Computed values

tetragonal Au4In (I4/m, no. 87), (1 0 0) facet, 13.2 Å thin film by TM (remark: doubtful: the cells may differ in a second way, such as a distortion that only some of them made, so their differences needn't come from the stated change) -> work function 4.52 eV